DFT results

1. reaction Al(CH3CH(CH2)CH3)2(CH3)* → Al(CH3CH(CH2)CH3)2* + CH3* on Al-terminated Al3Ta(110): rev-vdW-DF2 Al-C bond length in the transition state (breaking bond) 3.63 Å, ν‡ (magnitude of the imaginary frequency, fixed slab) 96 cm⁻¹, Bader charge on the adsorbate in the transition state (net) -1.17 e, ZPE correction to the forward barrier -0.04 eV
2. reaction Al(CH3CH(CH3)O)(C2H5)* → Al(CH3CH(CH3)O)* + C2H5* on Al-terminated γ-TiAl(110): rev-vdW-DF2 Al-C bond length in the transition state (breaking bond) 2.64 Å, ν‡ (magnitude of the imaginary frequency, fixed slab) 45 cm⁻¹, Bader charge on the adsorbate in the transition state (net) -0.84 e, ZPE correction to the forward barrier -0.03 eV
3. elementary step AlH(CH3)2Cl* + * → AlH(CH3)Cl* + CH3* on Al-terminated RuAl(100): rev-vdW-DF2 (remark: a lower path, on which other bonds change too, may exist) Al-C bond length in the transition state (breaking bond) 3.09 Å, ν‡ (magnitude of the imaginary frequency, fixed slab) 145 cm⁻¹, Bader charge on the adsorbate in the transition state (net) -1.08 e, ZPE correction to the forward barrier -0.04 eV
4. reaction Al(CH3CH(CH2)CH3)(iPr-amd)* → Al(iPr-amd)* + CH3CH(CH2)CH3* on Al/Ni-terminated NiAl(110), iPr-amd: N,N'-diisopropylacetamidinate: rev-vdW-DF2 Al-C bond length in the transition state (breaking bond) 3.06 Å, ν‡ (magnitude of the imaginary frequency, fixed slab) 54 cm⁻¹, Bader charge on the adsorbate in the transition state (net) 0.15 e, ZPE correction to the forward barrier -0.05 eV
5. the reaction Al(C2H5)2(Cp)* → Al(C2H5)2* + (Cp)* on Al-terminated Al3Ti(110): rev-vdW-DF2 (remark: the barrier may be far too high, as the path may not begin at the reactant's lowest pose; DFT didn't follow the whole path) Al-C bond length in the transition state (breaking bond) 2.15 Å, ν‡ (magnitude of the imaginary frequency, fixed slab) 72 cm⁻¹, Bader charge on the adsorbate in the transition state (net) -0.21 e, ZPE correction to the forward barrier -0.03 eV
6. the reaction Al(CH3)2F* → Al(CH3)F* + CH3* on Al/Ir-terminated IrAl(110): rev-vdW-DF2 Al-C bond length in the transition state (breaking bond) 3.60 Å, ν‡ (magnitude of the imaginary frequency, fixed slab) 140 cm⁻¹, Bader charge on the adsorbate in the transition state (net) 0.10 e, ZPE correction to the forward barrier -0.08 eV
7. surface reaction AlH(CH3)2Cl* + Rh(CO)2* ⟶ Rh(CH3)(CO)2* + AlH(CH3)Cl* on the Al/Rh-terminated RhAl(110) slab: rev-vdW-DF2 (remark: the barrier may be far too high, as the path may not begin at the reactant's lowest pose) Al-C bond length in the transition state (breaking bond) 2.32 Å, C-Rh bond length in the transition state (forming bond) 2.28 Å, ν‡ (magnitude of the imaginary frequency, fixed slab) 309 cm⁻¹, Bader charge on the adsorbate in the transition state (net) -1.27 e, ZPE correction to the forward barrier 0.01 eV
8. the reaction Al(CH3)* + H* → Al* + CH4* on Co(0001): rev-vdW-DF2 Al-C bond length in the transition state (breaking bond) 2.15 Å, C-H bond length in the transition state (forming bond) 1.49 Å, ν‡ (magnitude of the imaginary frequency, fixed slab) 1324 cm⁻¹, Bader charge on the adsorbate in the transition state (net) 0.98 e, ZPE correction to the forward barrier -0.05 eV
9. reaction Al(CH3CH(CH2)CH3)2(Me-amd)* → Al(CH3CH(CH2)CH3)(Me-amd)* + CH3CH(CH2)CH3* on Al-terminated θ-CuAl2(001), Me-amd: N,N'-dimethylacetamidinate: rev-vdW-DF2 Al-C bond length in the transition state (breaking bond) 2.23 Å, ν‡ (magnitude of the imaginary frequency, fixed slab) 33 cm⁻¹, Bader charge on the adsorbate in the transition state (net) -1.78 e, ZPE correction to the forward barrier 0.00 eV
10. the reaction Al(CH3CH(CH2)CH3)2(acac)* → Al(CH3CH(CH2)CH3)(acac)* + CH3CH(CH2)CH3* on Al/Sc-terminated Al3Sc(111), acac: acetylacetonate: rev-vdW-DF2 Al-C bond length in the transition state (breaking bond) 2.68 Å, ν‡ (magnitude of the imaginary frequency, fixed slab) 237 cm⁻¹, Bader charge on the adsorbate in the transition state (net) -2.22 e, ZPE correction to the forward barrier -0.06 eV
11. the reaction Al(CH3)2* → Al(CH3)* + CH3* on Ru(10-11): rev-vdW-DF2 Al-C bond length in the transition state (breaking bond) 2.49 Å, ν‡ (magnitude of the imaginary frequency, fixed slab) 76 cm⁻¹, Bader charge on the adsorbate in the transition state (net) 0.82 e, ZPE correction to the forward barrier -0.01 eV
12. the reaction Al(CH3CH(CH2)CH3)3Cl* → Al(CH3CH(CH2)CH3)2Cl* + CH3CH(CH2)CH3* on Al/Co-terminated CoAl(110): rev-vdW-DF2 (remark: an earlier saddle may be higher) Al-C bond length in the transition state (breaking bond) 3.44 Å, ν‡ (magnitude of the imaginary frequency, fixed slab) 18 cm⁻¹, Bader charge on the adsorbate in the transition state (net) -0.63 e, ZPE correction to the forward barrier 0.02 eV
13. the reaction Al(Me-amd)(CH3)* → Al(Me-amd)* + CH3* on Ni(111), Me-amd: N,N'-dimethylacetamidinate: rev-vdW-DF2 Al-C bond length in the transition state (breaking bond) 2.49 Å, ν‡ (magnitude of the imaginary frequency, fixed slab) 89 cm⁻¹, Bader charge on the adsorbate in the transition state (net) 0.89 e, ZPE correction to the forward barrier -0.02 eV